Computed values

formula	symmetry	method	mean ε2 over 800–2500 nm (interband only, no Drude term)
AuZrHf	P4/mmm	r²SCAN	36
Cu₂Sr₃Ge₄	C2/m	r²SCAN	15
SrZrSb2	R3m	r2SCAN+rVV10	17
ZnCoAs	P4/nmm	r²SCAN	20
AlTc₂	I4/mmm	r²SCAN	12
Ga₂Pd₈Se	C2/m	r²SCAN	35
Ca2Rh4PtB4	Fmmm	r²SCAN	24
Ga₂PdRh	P4/mmm	r²SCAN	17
InMg₂BaSi	I4mm	r²SCAN	14
BaPd5P2	Immm	r²SCAN	22
ordered Ta₁.₅Nb₀.₅Os	Cmmm	r²SCAN	40
IrNiY₂Si₄	Amm2	r²SCAN	30
CoMg₂	I4/mcm	r²SCAN	27
Sc7Sn3N2	I4/mmm	r²SCAN	22
Sc₆PN₂S₃	C2/m	r²SCAN	15
TaZrSi₂As₂	P4mm	r²SCAN	18
ZnZr₆As₂	P6̄2m	r²SCAN	27
Pt₂PdRh	P4/mmm	r²SCAN	56
Ga₂AgNi₂	P4/mbm	r²SCAN	19
SnZn₂Ir₄Zr	P4/mmm	r²SCAN	36
Pd₆Sr₂P₃	P6̄2m	r²SCAN	29
rocksalt CeS	-	r²SCAN	22
Cu₄ZrY₂Si₄	Immm	r²SCAN	25
Hf4Ru3Rh	Pmmm	r²SCAN	28
IrRu₂	Cmcm	r²SCAN	45
Al₃Rh₂RuSc₃	P6̄2m	r²SCAN	36
AuPd₇Ge₂	I4/mmm	r²SCAN	36
CeScSb	I4/mmm	r2SCAN+rVV10	17
SnInY₂	P4/mmm	r²SCAN	26
GaHf	Pbcm	r²SCAN	37
LaRuAl4	Pmma	r²SCAN	22
Pt2Ag5	C2/m	r²SCAN	35